Formula  Symmetry  Method  Remark  Energy of mixing ΔE_mix (reference states: In3GaN4 and In3GaSb4, both in space group Pm) [meV per atom]
In3GaSb2N2  #6  r2SCAN  doubtful: it includes the strain energy of another functional's geometry  218.6